Calculated properties

r2SCAN run on spinel Co₃Se₄ finished: ρ_calc = 6.58 g/cm3, energy above the lowest-energy combination of other phases = -18 meV per atom, cohesive energy (E_coh) = 3.80 eV per atom; vs experimental value: density 6.17 g/cm³ (bornhardtite)
r2SCAN+rVV10 run on La₄O₁₀ (C2/m, monoclinic), non-spin-polarized finished: ρ_calc = 5.74 g/cm3, cohesive energy (E_coh) = 5.91 eV per atom
r2SCAN run on Be₂La₂N₁₀OP₄Sr (P4bm, tetragonal) finished: ρ_calc = 4.77 g/cm3, cohesive energy (E_coh) = 5.44 eV per atom
r2SCAN+rVV10 run on Ge4Re3Te3 (Im-3m) finished: ρ_calc = 10.77 g/cm3, energy above the lowest-energy combination of other phases = 173 meV per atom, cohesive energy (E_coh) = 4.61 eV per atom
r2SCAN run on B₂Fe₅Ni (Amm2, orthorhombic) finished: ρ_calc = 7.51 g/cm3, cohesive energy (E_coh) = 5.19 eV per atom, density of states at the Fermi level = 0.679 per eV per atom
r2SCAN run on ferroelectric LiNbO3 (R3c) finished: ρ_calc = 4.64 g/cm3, energy above the lowest-energy combination of other phases = -27 meV per atom, cohesive energy (E_coh) = 6.10 eV per atom; vs experimental value: density 4.7 g/cm³ (point group 3m, single crystal)
r2SCAN+rVV10 run on AlGaSb₂ (P4̄m2, tetragonal) finished: ρ_calc = 4.90 g/cm3, energy above the lowest-energy combination of other phases = 4 meV per atom, cohesive energy (E_coh) = 3.31 eV per atom
r2SCAN run on CsCuPSe₂Te (P2₁/c, monoclinic) finished: ρ_calc = 4.61 g/cm3, cohesive energy (E_coh) = 3.12 eV per atom
r2SCAN run on LaO₈SmTa₂ (C2, monoclinic) finished: ρ_calc = 8.08 g/cm3, energy above the lowest-energy combination of other phases = 9 meV per atom
r2SCAN+rVV10 run on NiAs-type IrSn finished: ρ_calc = 13.40 g/cm3, energy above the lowest-energy combination of other phases = -9 meV per atom, cohesive energy (E_coh) = 5.73 eV per atom, density of states at the Fermi level = 0.37 per eV per atom
r2SCAN run on Ga₄O₁₆Pd₅ (C2/m, monoclinic) finished: ρ_calc = 5.30 g/cm3, energy above the lowest-energy combination of other phases = 19 meV per atom, cohesive energy (E_coh) = 4.18 eV per atom
r2SCAN run on ZrPtPb (F-43m) finished: ρ_calc = 12.14 g/cm3, energy above the lowest-energy combination of other phases = -80 meV per atom, cohesive energy (E_coh) = 5.61 eV per atom